Simulation summary

r2SCANh predicts that orthorhombic Dy2 S5 Sn1 [Pbam] (remark: 4f levels left out) has a calculated lowest direct bandgap of 1.10 eV and a calculated SOC-corrected band gap of 1.05 eV.
DFT-r2SCAN gives tetragonal lithium calcium silicate (Li$_{2}$CaSiO$_{4}$) [I-42m] a lattice contribution to the thermal conductivity along a at 300 K (Boltzmann transport, r2SCAN functional) of 8.98 W m-1 K-1, a b-axis κ$_{l}$ at T = 300 K obtained by solving the BTE with the r²SCAN functional of 8.98 W m-1 K-1, a c-axis phonon thermal conductivity κ$_{ph}$ at T = 300 K (Boltzmann transport equation, r²SCAN meta-GGA) of 5.83 W m-1 K-1, a mean free path above which phonons carry half of the heat at 300 K (Boltzmann transport, r²SCAN) of 20.1 nm, an isotopically pure average lattice thermal conductivity at 300 K (r2SCAN, BTE) of 8.08 W m-1 K-1 and a Γ$_{4ph}$/Γ$_{total}$ of heat-carrying phonons at 300 K (r2SCAN, BTE) of 11.9 %.
DFT-r2SCAN predicts that Ti3AlO [Cmcm] has a bulk modulus K of 156 GPa.
Boltzmann equation in r2SCAN predicts that orthorhombic dysprosium aluminate has a wave-like tunneling fraction of the lattice thermal conductivity at 300 K from the Boltzmann transport equation with r2SCAN of 5.02 %, a lattice thermal conductivity anisotropy ratio κ$_{max}$/κ$_{min}$ at 300 K (BTE, r2SCAN) of 1.28, a lowest principal lattice thermal conductivity at 300 K from the phonon Boltzmann equation with r2SCAN force constants of 9.68 W m-1 K-1, a mean relative phonon linewidth at 300 K (r2SCAN) of 1.5 % and a lattice thermal conductivity (κ$_{xx}$ + κ$_{yy}$ + κ$_{zz}$)/3 at 300 K in r2SCAN of 11.29 W m-1 K-1.
DFT-r2SCAN predicts that orthorhombic B4 La2 Rh4 Ru1 [Fmmm] has a total magnetic moment per atom of 0.00 μB/atom.
strained cells' stresses (r2SCAN) gives Mg2ZnBN3 [P63/mmc] a P-wave modulus (AMSET input) of 179 GPa.
HSE06 with spin-orbit coupling gives monoclinic H1 Rb1 Sn1 [P2$_{1}$/m] a calculated bandgap of 0.95 eV.
DFT-r2SCAN predicts that rhombohedral Co1 Os3 Tb2 [R-3m] has a bulk modulus K of 191 GPa.
When Ag2 S3 Si1 (P21/c) is measured, the density is 4.3988 g/cm³ (monoclinic, calculated from X-ray cell). DFT-PBEsol gives monoclinic Ag2 S3 Si1 [P2$_{1}$/c] a ρ$_{calc}$ of 4.59 g/cm^3 and an energy relative to competing phases of 5 meV per atom.
DFT-r2SCAN predicts that tetragonal Ag2 Ge1 Mn1 Te4 [I-42m] has an E$_{form}$ of -0.21 eV/atom.
DFT-r2SCAN predicts that cubic In1 Ti2 W1 (210) [Fm-3m] has a work function φ of 3.99 eV.
r2SCAN+rVV10 predicts that dimorphite (tetraarsenic trisulfide) has a calculated lowest direct bandgap of 2.29 eV.
DFT-r2SCAN predicts that CsCl-type YbCd has a volume of 26.2 A^3/atom.
r2SCAN, Reuss's bound at 300 K gives monoclinic Al2 O7 Si2 [C2/c] a Reuss bulk modulus K$_{R}$ at 300 K (r2SCAN) of 135.3 GPa.
r2SCAN+rVV10 predicts that monoclinic Ba2 Cu2 Te5 Th1 (10-1) [C2/m] has a specific surface energy of 0.36 J/m².
DFT-HSE06 gives tetragonal Ga1 Li1 O1 Sm2 [P4/mmm] (remark: 4f levels left out) a calculated bandgap of 0.00 eV.